Calculated properties

(NH₄)₃Fe(PO₃F)₂F₂ in P2₁/m
functional: r2SCAN+U+rVV10 shifted to the HSE06 gap
refractive index at long wavelengths: 1.56
electronic permittivity: 2.44
refractive index at 589 nm: 1.58
birefringence at long wavelengths: 0.031
birefringence at 589 nm: 0.037
Abbe number: 44

La₂AcGaN₄ in Cmcm
functional: r2SCAN shifted to the HSE06 gap
refractive index at long wavelengths: 2.67
electronic permittivity: 7.14
refractive index at 589 nm: 2.91
birefringence at long wavelengths: 0.123
birefringence at 589 nm: 0.270
onset of direct absorption at 1 per μm: 1.81 eV

Sr₃Co₂TaO₉ in C2
functional: r2SCAN+U shifted to the HSE06 gap
refractive index at long wavelengths: 2.84
electronic permittivity: 8.09
refractive index at 589 nm: 2.65
birefringence at long wavelengths: 0.795
birefringence at 589 nm: 1.351
onset of direct absorption at 1 per μm: 1.28 eV

ordered PbI₀.₇₅Br₁.₂₅ in P3m1
functional: r2SCAN+rVV10 shifted to the HSE06 gap
refractive index at long wavelengths: 2.30
electronic permittivity: 5.29
refractive index at 589 nm: 2.44
birefringence at long wavelengths: 0.072
birefringence at 589 nm: 0.088
Abbe number: 13

LaPaSe4 in P4/mmm
functional: r2SCAN+rVV10 shifted to the HSE06 gap
refractive index at long wavelengths: 3.12
electronic permittivity: 9.72
refractive index at 589 nm: 3.93
birefringence at long wavelengths: 0.114
birefringence at 589 nm: 0.068
onset of direct absorption at 1 per μm: 1.36 eV

Tl₂TmYSe₄ in P2/m
functional: r2SCAN+rVV10 shifted to the HSE06 gap
refractive index at long wavelengths: 2.71
electronic permittivity: 7.37
refractive index at 589 nm: 2.95
birefringence at long wavelengths: 0.111
birefringence at 589 nm: 0.143
onset of direct absorption at 1 per μm: 3.00 eV

Tl₂PaNp₂Se₆ in C2/m
functional: r2SCAN+rVV10 shifted to the HSE06 gap
refractive index at long wavelengths: 2.58
electronic permittivity: 6.64
refractive index at 589 nm: 3.11
birefringence at long wavelengths: 0.252
birefringence at 589 nm: 0.788
onset of direct absorption at 1 per μm: 2.07 eV

Rb2IrCl2F4 in C2/m
functional: r2SCAN shifted to the HSE06 gap
refractive index at long wavelengths: 1.67
electronic permittivity: 2.79
refractive index at 589 nm: 1.72
birefringence at long wavelengths: 0.132
birefringence at 589 nm: 0.155
onset of direct absorption at 1 per μm: 2.29 eV

struvite-type KMgAsO₄·6H₂O
functional: r2SCAN+rVV10 shifted to the HSE06 gap
refractive index at long wavelengths: 1.51
electronic permittivity: 2.28
refractive index at 589 nm: 1.52
birefringence at long wavelengths: 0.017
birefringence at 589 nm: 0.016
Abbe number: 66

Rb₂PtH₄ in P4₂/mnm
functional: r2SCAN shifted to the HSE06 gap + spin-orbit coupling
refractive index at long wavelengths: 1.74
electronic permittivity: 3.01
refractive index at 589 nm: 1.79
birefringence at long wavelengths: 0.005
birefringence at 589 nm: 0.005
Abbe number: 19

CsSrMoF₆ in Imma
functional: r2SCAN+U shifted to the HSE06 gap
refractive index at long wavelengths: 1.53
electronic permittivity: 2.34
refractive index at 589 nm: 1.54
birefringence at long wavelengths: 0.019
birefringence at 589 nm: 0.020
Abbe number: 62

Co₅O₈ in C2
functional: r2SCAN+U shifted to the HSE06 gap
refractive index at long wavelengths: 2.74
electronic permittivity: 7.50
refractive index at 589 nm: 3.47
birefringence at long wavelengths: 0.166
birefringence at 589 nm: 0.610
onset of direct absorption at 1 per μm: 2.11 eV

Cs2Pt3Po4 in Fmmm
functional: r2SCAN+rVV10 shifted to the HSE06 gap
refractive index at long wavelengths: 3.26
electronic permittivity: 10.6
refractive index at 589 nm: 4.20
birefringence at long wavelengths: 0.252
birefringence at 589 nm: 0.624
onset of direct absorption at 1 per μm: 1.17 eV

Fr₂NbBr₅Cl in I4mm
functional: r2SCAN+rVV10 shifted to the HSE06 gap
refractive index at long wavelengths: 1.93
electronic permittivity: 3.74
refractive index at 589 nm: 2.00
birefringence at long wavelengths: 0.029
birefringence at 589 nm: 0.034
onset of direct absorption at 1 per μm: 1.72 eV

KAgScBr₆ in C2
functional: r2SCAN+rVV10 shifted to the HSE06 gap
refractive index at long wavelengths: 2.14
electronic permittivity: 4.56
refractive index at 589 nm: 1.81
birefringence at long wavelengths: 0.441
birefringence at 589 nm: 0.488
onset of direct absorption at 1 per μm: 1.24 eV

BaMg₂(BO₃)₂ in P-1
functional: r2SCAN shifted to the HSE06 gap
refractive index at long wavelengths: 1.60
electronic permittivity: 2.56
refractive index at 589 nm: 1.61
birefringence at long wavelengths: 0.049
birefringence at 589 nm: 0.051
Abbe number: 62

CuZn₃W₄O₁₆ in P2
functional: r2SCAN shifted to the HSE06 gap
refractive index at long wavelengths: 2.14
electronic permittivity: 4.57
refractive index at 589 nm: 2.19
birefringence at long wavelengths: 0.142
birefringence at 589 nm: 0.153
Abbe number: 32

AgNiO(AsO₄) in P-1
functional: r2SCAN+U shifted to the HSE06 gap
refractive index at long wavelengths: 2.69
electronic permittivity: 7.22
refractive index at 589 nm: 3.09
birefringence at long wavelengths: 1.208
birefringence at 589 nm: 1.818
onset of direct absorption at 1 per μm: 1.94 eV

Ba₁₀LaBi₉O₃₀ in P-1
functional: r2SCAN shifted to the HSE06 gap
refractive index at long wavelengths: 2.58
electronic permittivity: 6.66
refractive index at 589 nm: 2.62
birefringence at long wavelengths: 0.071
birefringence at 589 nm: 0.513
onset of direct absorption at 1 per μm: 1.56 eV

Ac₂PaPuN₆ in P2₁/c
functional: r2SCAN shifted to the HSE06 gap
refractive index at long wavelengths: 3.08
electronic permittivity: 9.47
refractive index at 589 nm: 3.63
birefringence at long wavelengths: 0.036
birefringence at 589 nm: 0.061
onset of direct absorption at 1 per μm: 2.20 eV

antifluorite K2Se in Fm-3m
functional: r2SCAN+rVV10 shifted to the HSE06 gap
refractive index at long wavelengths: 1.81
electronic permittivity: 3.27
refractive index at 589 nm: 1.90
Abbe number: 11
onset of direct absorption at 1 per μm: 3.20 eV
calculated onset above band gap: 0.14 eV

K₂Se₂O₅ in P1
functional: r2SCAN shifted to the HSE06 gap
refractive index at long wavelengths: 1.64
electronic permittivity: 2.70
refractive index at 589 nm: 1.67
birefringence at long wavelengths: 0.149
birefringence at 589 nm: 0.165
Abbe number: 32

melilite-type Sr₂CuSi₂O₇
functional: r2SCAN shifted to the HSE06 gap
refractive index at long wavelengths: 1.65
electronic permittivity: 2.71
refractive index at 589 nm: 1.67
birefringence at long wavelengths: 0.033
birefringence at 589 nm: 0.043
Abbe number: 42

PtGe₂Te₂S₂ in C2/m
functional: r2SCAN+rVV10 shifted to the HSE06 gap
refractive index at long wavelengths: 4.00
electronic permittivity: 16.0
refractive index at 589 nm: 4.97
birefringence at long wavelengths: 1.223
birefringence at 589 nm: 1.938
onset of direct absorption at 1 per μm: 1.15 eV

ordered Cs₀.₂₅Rb₀.₅K₀.₂₅Cl in P2/m
functional: r2SCAN+rVV10 shifted to the HSE06 gap
refractive index at long wavelengths: 1.55
electronic permittivity: 2.41
refractive index at 589 nm: 1.57
birefringence at long wavelengths: 0.001
birefringence at 589 nm: 0.001
Abbe number: 50

LiYO₂ in Pnma
functional: r2SCAN shifted to the HSE06 gap
refractive index at long wavelengths: 1.82
electronic permittivity: 3.33
refractive index at 589 nm: 1.85
birefringence at long wavelengths: 0.064
birefringence at 589 nm: 0.068
Abbe number: 47

BaZnNpO₅ in C2/c
functional: r2SCAN shifted to the HSE06 gap
refractive index at long wavelengths: 2.00
electronic permittivity: 4.01
refractive index at 589 nm: 2.06
birefringence at long wavelengths: 0.091
birefringence at 589 nm: 0.096
Abbe number: 25

Sr2PoO4 in Pbam
functional: r2SCAN shifted to the HSE06 gap
refractive index at long wavelengths: 2.16
electronic permittivity: 4.67
refractive index at 589 nm: 2.25
birefringence at long wavelengths: 0.105
birefringence at 589 nm: 0.116
onset of direct absorption at 1 per μm: 2.89 eV

Na₃Fe(SO₄)₃ in R-3
functional: r2SCAN+U shifted to the HSE06 gap
refractive index at long wavelengths: 1.64
electronic permittivity: 2.69
refractive index at 589 nm: 1.67
birefringence at long wavelengths: 0.006
birefringence at 589 nm: 0.012
Abbe number: 25

PrVO3 in P21/c
functional: r2SCAN+U shifted to the HSE06 gap
refractive index at long wavelengths: 2.21
electronic permittivity: 4.90
refractive index at 589 nm: 2.32
birefringence at long wavelengths: 0.093
birefringence at 589 nm: 0.135
Abbe number: 11

Tb(SO₄)F·H₂O in P2₁/c
functional: r2SCAN shifted to the HSE06 gap
refractive index at long wavelengths: 1.63
electronic permittivity: 2.66
refractive index at 589 nm: 1.64
birefringence at long wavelengths: 0.036
birefringence at 589 nm: 0.036
Abbe number: 82

RbFe₂SnBr₈ in P1
functional: r2SCAN+U+rVV10 shifted to the HSE06 gap
refractive index at long wavelengths: 1.99
electronic permittivity: 3.96
refractive index at 589 nm: 2.26
birefringence at long wavelengths: 0.026
birefringence at 589 nm: 0.060
onset of direct absorption at 1 per μm: 2.11 eV